Calculations on gadolinium orthogallate [C2/m] with mBEEF yield a largest spin moment on one atom of 6.825 μB.
With r²SCAN, we obtain for LuSc₂Co₃C₆ [C2] a mean distance from Sc to its 14 nearest neighbours of 2.654 Å and a mean distance from Lu to its 14 nearest neighbours of 2.663 Å.
With CAM-B3LYP, we obtain for La2ScInO6 [R-3] a computed smallest direct gap of 9.367 eV.
Calculations on WTiMo2S8 [P-6m2] with rev-vdW-DF2 yield a volume of 18 Å³/atom.
With PET-MAD-S 1.6 (machine-learned potential), we obtain for LaLu₃N₂Se₂F₂ [Cm] (+0.5% biaxial strain parallel to (010)) an energy relative to the unstrained cell of 0.420 meV/atom and a mean in-plane stress, positive in tension of 0.708 GPa.
With r2SCAN+D3(BJ), we obtain for TiPt₃S₆Te₂ [P3m1] a volume of 20 Å³/atom.
Calculations on Ti₂NbZn₃ [P4/mmm] with r2SCAN+SOC yield a volume of 15 Å³/atom.
Calculations on Zr₄AlN₃ [Pm3̄m] with MACE-MPA-0 (machine-learned potential) yield a longitudinal speed of sound in a polycrystal of 6.939 km/s, a transverse speed of sound in a polycrystal of 3.956 km/s and an elastic Debye temperature of 538.5 K.
Calculations on SiC₂N₄ [Pn3̄m] with TPSSh yield a computed band gap of 5.3 eV.
With HSE, we obtain for Ca3SeC3 [Cmmm] (+0.5% uniaxial strain along [010]) (remark: without LO-TO splitting) a highest zone-center phonon of 1682 cm-1.
Calculations on CaSnN₂ [I4̄2d] with GGA-PBEsol (remark: doubtful) yield a static dielectric constant of 14.
Calculations on L12 TiNi3 [Pm-3m] with PBEsol+SOC yield a density of states within about 0.2 eV of the Fermi level of 0.507 states/eV per atom.
With TM, we obtain for LaYV₂O₈ [I4̄m2] (12 GPa) a volume of 13 Å³/atom.
Calculations on In₂B₂P₃Sb [R3m] with r²SCAN yield a formation energy of 0.0 eV/atom.
Calculations on TiNiP [P6̄m2] with GGA-PBEsol yield a resistivity times mean free path, ρλ (mean over directions) of 9.957 10⁻¹⁶ Ω m², a resistivity times mean free path, ρλ (in the basal plane) of 12.14 10⁻¹⁶ Ω m², a resistivity times mean free path, ρλ (along c) of 7.323 10⁻¹⁶ Ω m², a Poisson's ratio (Hill average) of 0.291, a longitudinal speed of sound in a polycrystal of 7.154 km/s and a transverse speed of sound in a polycrystal of 3.884 km/s.
With GGA-PBEsol, we obtain for AgZn₂AlSO₃ [Cm] an electron effective mass of 0.19 m_e.
With r2SCAN+rVV10, we obtain for Hf₂CrAuC [P4/mmm] (4 GPa) a volume of 15 Å³/atom.
With r²SCAN, we obtain for LaRh₂NiB [P4/mmm] a volume of 15 Å³/atom.
With vdW-DF-cx, we obtain for CuSn₂ [Fm3̄m] (lattice fixed to that of IrSn₂) a lowest optical phonon at the zone centre (negative if imaginary) of 121.3 cm⁻¹.
Calculations on Ir₅Pt₃ [P4/mmm] with PET-MAD-S 1.6 (machine-learned potential) (remark: without LO-TO splitting) yield a highest zone-center phonon of 200 cm-1.
Calculations on YAg₂ [I4/mmm] with HSE yield a lowest optical phonon at the zone centre (negative if imaginary) of 101.9 cm⁻¹.
With MACE-MPA-0 (machine-learned potential), we obtain for NbPd2Al [P4/mmm] (at 8 GPa) (remark: without LO-TO splitting) a highest zone-center phonon of 328 cm-1.
Calculations on Cs₂RhClBr₅ [I4mm] with GGA-PBEsol (remark: without LO-TO splitting) yield a highest zone-center phonon of 299 cm-1.
Calculations on SrIrZn [P-6m2] with HSE yield an elastic Debye temperature of 214.8 K.
With HSE, we obtain for Cu2Ga2SeTe3 [C2] (-3.6% biaxial strain in the (001) plane) (remark: without LO-TO splitting) a highest zone-center phonon of 243 cm-1.
Calculations on NaGaS2 [I4/mcm] with GGA-PBEsol yield a hole mass (harmonic mean over directions) of 0.859 m_e, a shear modulus (Hill average) of 12.50 GPa, a Young's modulus (Hill average) of 33.34 GPa, an elastic constant C11 of 61.63 GPa, an elastic constant C12 of 25.88 GPa and an elastic constant C13 of 6.76 GPa.
Calculations on Ca₃InO [Pm3̄m] with r²SCAN yield a density of states within about 0.2 eV of the Fermi level of 0.631 states/eV per atom.
With GGA-PBEsol, we obtain for TaAuAl [P4/nmm] a bulk modulus of 155 GPa.
Calculations on TiTaZn₂ [P4/mmm] with GGA-PBEsol yield a density of states within about 0.2 eV of the Fermi level of 0.795 states/eV per atom, a mean Fermi velocity of 3.452 10⁵ m/s, a spin polarisation near the Fermi level of -3.70 %, a shear modulus (Hill average) of 70.57 GPa, a Young's modulus (Hill average) of 182.5 GPa and an elastic constant C11 of 220.7 GPa.
Calculations on Sc2ZnAl [P4/mmm] (+1% biaxial strain in the (110) plane) with GGA-PBEsol yield a lowest optical phonon at the zone centre (negative if imaginary) of 149.6 cm⁻¹.
With PET-OMat-S (machine-learned potential), we obtain for TiRh₂Cu [P4/mmm] a lowest optical phonon at the zone centre (negative if imaginary) of 145.1 cm⁻¹.
With GGA-PBEsol, we obtain for chalcopyrite lithium indium ditelluride [I4̄2d] (+0.8% biaxial strain parallel to (110)) an energy relative to the unstrained cell of 0.571 meV/atom and a mean in-plane stress, positive in tension of 0.354 GPa.